{"formula": "Ga5P2As2Sb", "sg": "No. 119", "case": "+2.4% (001) biaxial strain", "xc": "GFN1-xTB (tight binding)", "volume [Å^3/atom]": 24.9}
{"formula": "TaWAl6", "sg": "No. 123", "xc": "vdW-DF-cx", "electronic DOS in a window of about ±0.2 eV centered on the Fermi energy [states/eV per atom]": 0.602}
{"formula": "Ga4TeSe2S", "sg": "No. 160", "xc": "LDA", "E_f [eV per atom]": -0.49}
{"formula": "B2 CoFe", "sg": "Pm-3m", "xc": "RPBE", "electronic DOS in a window of about ±0.2 eV centered on the Fermi energy [states/eV per atom]": 0.601, "Fermi-surface average of v_F [10⁵ m/s]": 3.903, "degree of spin polarisation around E_F [%]": -50.00, "largest local spin magnetic moment μ_spin [μ_B]": 2.885, "measured": "ordered moment = 2.9 μB (for Fe, ordered alloy, neutron diffraction and magnetometer)"}